Calculated properties

## Mg4ScAlO7 (space group P63/mmc)
SevenNet-0 (machine-learned potential) results
remark: without LO-TO splitting
highest zone-center phonon frequency: 731 cm-1

## rhombohedral GdCuF₆ (gadolinium copper fluoride) (space group No. 166)
HSE06 hybrid DFT results
net magnetic moment: 1.12 μB/atom

## tetragonal TiMoHfO₉ (titanium molybdenum hafnium oxide) (space group No. 99)
HSE06 hybrid DFT results
remark: doubtful: it relaxed to a cell whose proportions differ from the given one's by over 8%
density of states within about 0.4 eV of the Fermi level: 0.073 states/eV per atom
spin polarisation near the Fermi level: -90.14 %
largest spin moment on one atom: 1.761 μB

## rhombohedral CaTiCl₆ (calcium titanium chloride) (space group No. 166)
DFT (PBEsol) results
static dielectric constant: 4.9

## tetragonal ordered Mg₀.₂Zn₀.₈S₀.₂Te₀.₈ (space group No. 119)
DFT (PBEsol) results
density: 5.093 g/cm³
mean distance to the nearest neighbour: 2.570 Å
lattice constant a: 4.240 Å
lattice constant c: 30.05 Å
mean distance from the Zn site to its 4 nearest neighbours: 2.566 Å

## La3Cu3Sb4 (space group I-43d), -0.75% biaxial strain in the (110) plane
DFT (PBEsol) results
median energy of the optical transitions: 2.093 eV
energy relative to the unstrained cell: 1.454 meV/atom
mean in-plane stress, positive in tension: -1.317 GPa

## monoclinic Fe-Co-Al compound Fe₂Co₂Al₇ (space group No. 12)
LDA+SOC results
net magnetic moment: 0.15 μB/atom

## HgZn3S4 (space group P3m1), -1% biaxial strain in the (0001) plane
HSE06 hybrid DFT results
calculated smallest direct gap: 1.851 eV
hole mass (harmonic mean over directions): 0.541 m_e